bare θ-TaN(0001), ending in Ta, surface Ta atom (bonded to 3 N, and to N of the adsorbate; 0.1 Å above the adsorbate-free surface's top heavy atom) beside reacted SiMe2(NMe2)2 (split into C4H12NSi (on Ta) and C2H6N (on Ta)), adsorbate coverage of 1.12 per nm² by r2SCAN ΔSCF on r2SCAN+rVV10 geometries (remark: its lab check passed, but had no case like this; the surface is metastable, as it has a lower form; other products may be lower) => binding energy offset of the tantalum 4f7/2 photoemission peak from the substrate's own peak -0.79 eV, initial-state contribution to the Ta 4f7/2 core-level shift relative to the substrate peak -0.41 eV, final-state component of the Ta 4f7/2 CLS (referenced to the substrate line) -0.38 eV